| Compound | System | Method | Remark | Thermochemical threshold energy at 0 K [eV] |
|---|---|---|---|---|
| C2H3⁻ formation by electron attachment to gas-phase C2H3F with loss of a neutral fluorine atom | parent molecule: fluoroethylene | r2SCAN-D4//ωB97X-D3(BJ) | not checked against measurements | 4.72 |
| the gas-phase dissociative electron attachment e⁻ + SiHFBr2 → SiHBr2⁻ + F | - | ωB97M-V//ωB97X-D3(BJ) | not checked against measurements | 3.88 |